| Crystal | Symmetry | Functional | Remark | ω_max(Γ) [cm^-1] |
|---|---|---|---|---|
| cubic SnSTe | F-43m | PET-OMAD-S (machine-learned potential) | without LO-TO splitting | 294 |